DFT results

Crystal	Case	Functional	Remark	Result
(CH3)3CN* + O* → CH3C(CH2)(CH3)N* + OH* step on the (321) surface of Mo	-	rev-vdW-DF2	not checked against measurements	reaction energy (each species adsorbed separately) 0.09 eV
clean (0001) surface of ruthenium	reaction Hf(MeCp)2Me(OMe) → C14H19HfO* + H* (by C-H scission; Hf(MeCp)2Me(OMe) = methoxo(methyl)bis(methylcyclopentadienyl)hafnium) at a full inhibitor layer of trimethoxy(propyl)silane (bound by Si(nPr)(OMe)3 → SiC6H15O3* + ½ H2; 1.9 per nm²), in-plane cell area 1.57 nm²	rev-vdW-DF2//r²SCAN+rVV10	not checked against measurements; a product has no bond to the surface, and might desorb	reaction energy (from the separated reactants to the adsorbed products) 0.66 eV